| Compound | Space group | System | Functional | Remark | Result |
|---|---|---|---|---|---|
| the Σ13 (320)[001] symmetric tilt grain boundary in diamond-cubic Si | - | - | DFT-r2SCAN | not checked against measurements | grain boundary energy per unit area 0.652 J/m^2; V$_{exc}$/A 0.00 angstrom |
| aqueous cleavage of the B-O bond of B(OH)2-OSi(OH)3 (a cluster model of borosilicate glass) by water (helped by H2PO4⁻) | - | 3 additional explicit H₂O, etchant at 1 mol L⁻¹, associative reaction path | LC-ωPBE-D3(BJ)/SMD//B3LYP-D4 | this method missed its lab check; the change with temperature is unreliable | log₁₀(k$_{TST}$/s⁻¹) per bond (80 °C, [etchant] = 1 M) 7.2; log₁₀(k$_{TST}$/s⁻¹) per bond (160 °C, [etchant] = 1 M) 6.2 |
| tetragonal tin(IV) oxide | P4$_2$/mnm, No. 136 | slip on (001) with slip vector [100], cut between adjacent atomic planes with a spacing of 1.60 Å | LDA on r2SCAN geometries | not checked against measurements | unstable SFE with out-of-plane relaxation only 4546 mJ/m² |
| reaction Sc(cyclo[CCHCHCHCH])* → Sc* + cyclo[CCHCHCHCH]* on Al/Sc-terminated Al3Sc(111) precovered with 10.3 N per nm² | - | surface cell area 1.16 nm² | optB88-vdW//rev-vdW-DF2 | this method puts whole depositions too far uphill; the surface itself rearranges; the layer rearranges into a higher form than its reference, and a lower one may exist; may include a further rebuilding of the surface | energy of reaction with all species adsorbed separately -0.12 eV |